Calculated properties

Mo$_3$Co$_3$W$_2$ [C2] | DFT-PBEsol | mean Mo–neighbor distance (8 nearest neighbors): 2.641 Å | mean Co–neighbor distance (8 nearest neighbors): 2.573 Å